rMS-RPBEl predicts that W$_{3}$Ti$_{3}$Ge$_{2}$Si (P$\bar{6}$2m, #189) has a mean density of states in a window of roughly ±0.2 eV centred on E$_{F}$ of 0.801 states/eV per atom.
PBEsol predicts that AlZnLa (Imm2, #44) (-1% isotropic strain within the (001) plane) has a mean density of states in a window of roughly ±0.2 eV centred on E$_{F}$ of 0.542 states/eV per atom, a strain-induced change in total energy of 1.718 meV/atom and a half-trace of the in-plane stress tensor (compression negative) of -1.152 GPa.
LDA predicts that Ga2Al2AsSb3 (P3m1) (+2% biaxial strain in the (11-20) plane) has a mean density of states in a window of roughly ±0.2 eV centred on E$_{F}$ of 0.029 states/eV per atom, a strain-induced change in total energy of 7.871 meV/atom and a half-trace of the in-plane stress tensor (compression negative) of 2.330 GPa.
HSEsol+SOC predicts that In$_{4}$AuPd (P4/mmm, #123) has a mean density of states in a window of roughly ±0.2 eV centred on E$_{F}$ of 0.291 states/eV per atom.
PBEsol predicts that Al$_{2}$NbMo (P4/mmm, #123) (in the unit cell of TiNbAl$_{2}$) has a mean density of states in a window of roughly ±0.2 eV centred on E$_{F}$ of 0.725 states/eV per atom, a direction-averaged Drude plasma frequency of 6.543 eV, a basal-plane Drude plasma energy ħω_p of 6.704 eV, a ħω_p,c of 6.209 eV, a direction-averaged ρλ of 7.783 10⁻¹⁶ Ω m² and a bulk resistivity × MFP, basal plane of 7.105 10⁻¹⁶ Ω m².
optB88-vdW predicts that Al$_{3}$Ni$_{5}$ (Cmmm, #65) (+2% isotropic strain within the (100) plane) has a mean density of states in a window of roughly ±0.2 eV centred on E$_{F}$ of 0.544 states/eV per atom, a strain-induced change in total energy of 3.807 meV/atom and a half-trace of the in-plane stress tensor (compression negative) of 1.684 GPa.
HSE06 predicts that Y$_{2}$SiSe (P4/mmm, #123) has a mean density of states in a window of roughly ±0.2 eV centred on E$_{F}$ of 0.154 states/eV per atom and a Fermi-surface average of v$_{F}$ of 6.419 10⁵ m/s.
rev-vdW-DF2 gives CdZn2WAs4 (I-42m) (on the lattice of MgZn2WAs4) a mean density of states in a window of roughly ±0.2 eV centred on E$_{F}$ of 0.206 states/eV per atom.